Calculated properties

r²SCAN gives an O atom (bonded to 3 Ga; to 2 Ga without the defect; 2.72 Å from the defect) at an O vacancy holding one H (charge +1; as H on metal; the missing O was bonded to 1 In and 2 Ga; nearest metals Ga at 1.8 Å, Ga at 2.0 Å, In at 2.5 Å, In at 3.2 Å and Zn at 3.2 Å) in a-InGaZnO4 obtained at a quenching rate of 270 K ps⁻¹ (remark: not checked against measurements; a learned potential made the glass; includes a lasting rearrangement of the glass; without the cell's charged background, about 0.2 eV higher per unit of positive charge; with the core hole its sign may differ) an initial-state O 1s core-level binding energy shift relative to the O average in the defect-free film of 0.41 eV and an initial-state O 1s core-level shift (CLS) from the same atom's binding energy in the pristine structure of 0.69 eV.